Compound, Space group, System, Functional, Result, measured
monoclinic Ba2BiTaO6, -, under uniaxial strain of -3% in the [010] direction, HSE, unit-cell parameter a 10.49 Å; b 5.856 Å; unit-cell parameter c 6.169 Å; density 8.160 g/cm3; average nearest-neighbor distance 2.166 Å; minimum first-shell coordination distance d_min of Ta 1.983 Å, -
orthorhombic tantalum diselenide, #42, (010) plane strained biaxially by +1%, r2SCAN+D3(BJ), unit-cell parameter a 3.492 Å; b 13.00 Å; unit-cell parameter c 6.014 Å; density 8.245 g/cm3; average nearest-neighbor distance 2.597 Å; minimum first-shell coordination distance d_min of Se 2.597 Å, "unstrained TaSe2 (2H, P63/mmc): density 8.669 g/cm³"
monoclinic SbIn3S6, #11, -, r²SCAN, unit-cell parameter a 10.77 Å; b 3.879 Å; unit-cell parameter c 12.63 Å; density 4.564 g/cm3; average nearest-neighbor distance 2.508 Å; β (conventional cell) 114.8 °, -
monoclinic C13H10N4Te5, #5, -, HSE06+D3, unit-cell parameter a 19.43 Å; b 6.759 Å; unit-cell parameter c 7.943 Å; density 2.931 g/cm3; average nearest-neighbor distance 1.294 Å; β (conventional cell) 110.9 °, -